| formula | symmetry | functional | result |
|---|---|---|---|
| Sr3Pt3In | C2/m | DFT (r2SCAN) | calculated energy gap 0.00 eV |
| D024 ZrPt3 | P63/mmc | DFT (r2SCAN) | maximum ρλ over the transport axes 82.2 ×10⁻¹⁶ Ω m² |
| monoclinic Ag2 Ga1 Zn2 | C2/c | DFT (r2SCAN) | 4d-projected electron count per Ag site in the occupied bands 9.8; EF-referenced center of mass of the occupied Ag 4d partial DOS -5.52 eV; 3d-projected electron count per Zn site in the occupied bands 10; EF-referenced center of mass of the occupied Zn 3d partial DOS -7.92 eV; 4s-projected electron count per Ga site in the occupied bands 1.5; EF-referenced center of mass of the occupied Ga 4s partial DOS -6.71 eV |
| Ba2SeS | I41/amd | r2SCAN+rVV10 | G 25.0 GPa; E 62.9 GPa; negative ratio of transverse to axial strain 0.26; mass per unit volume 4.66 g/cm3; B 43.5 GPa; universal anisotropy index (5G_V/GR + KV/KR − 6) 1.1 |
| monoclinic In3 Ni1 Sn1 | C2/m | DFT (r2SCAN) | lightness (L*) 88; CIELAB a* 1; b* 0.00; C* 1 |
| orthorhombic Be7 Rh5 | Immm | DFT (r2SCAN) | Bader volume averaged over Rh sites 21.3 Å3; Bader volume averaged over Be sites 2.3 Å3 |
| orthorhombic Ni1 Sn2 Sr1 | Cmcm | DFT (r2SCAN) | mean atomic volume 24.4 Å3/atom |
| hexagonal Cu1 P2 Ti6 | P-62m | DFT (r2SCAN) | absorptive part ε2 of the interband dielectric function averaged from 800 to 2500 nm 34 |